| Crystal | Symmetry | Case | Functional | Result |
|---|---|---|---|---|
| GaN | P63mc | As on Ga's site at the I1 stacking fault on (0001), charge 0 | DFT-r2SCAN | Bader charge of As (on the site nearest the fault plane) 1.34 e; distance from As to its nearest atom (on the site nearest the fault plane) 1.94 Å; Bader charge of As (far from the fault) 1.35 e; distance from As to its nearest atom (far from the fault) 1.944 Å; relaxation volume (far from the fault) 6.3 Å³ |
| zinc-blende GaAs | - | Zn_Ga, charge -1, atom: As with 3 Ga at 2.43 Å and 1 Zn at 2.44 Å, 2.4 Å from the defect | DFT-r2SCAN | Bader charge of As (ground state) -0.68 e; change in the Bader charge of As (from the perfect crystal) -0.01 e |